Calculated properties

crystalline HfC/ZrO2 by DFT-r2SCAN (remark: a learned potential made the glass; this method failed its lab check) -> WF_eff 4.291 eV
W3Lu/SiO2 by DFT-r2SCAN (remark: a learned potential made the glass) -> WF_eff 3.476 eV, electrode work function (WF) after interface cleavage 3.029 eV
crystalline TiC on amorphous HfSiO4 with 2 O/nm² between them by DFT-r2SCAN (remark: a learned potential made the glass; this method failed its lab check) -> WF_eff 3.943 eV
Zn3Ir/ZrO2 by DFT-r2SCAN (remark: a learned potential made the glass; this method failed a lab check: effective work function on HfO₂) -> WF_eff 3.888 eV
crystalline CrNb/ZrO2, interfacial oxygen 2 nm⁻² by DFT-r2SCAN (remark: a learned potential made the glass; this method failed its lab check) -> WF_eff 3.765 eV
Cd3Rh on amorphous Al2O3 by DFT-r2SCAN (remark: a learned potential made the glass; this method failed a lab check: effective work function on HfO₂) -> WF_eff 3.808 eV
Ta3Rh on amorphous HfO2 by DFT-r2SCAN (remark: a learned potential made the glass; this method failed a lab check: effective work function on HfO₂) -> WF_eff 3.859 eV
crystalline MoRu/HfO2, interfacial oxygen 4.5 nm⁻² by DFT-r2SCAN (remark: a learned potential made the glass; this method failed its lab check) -> WF_eff 4.535 eV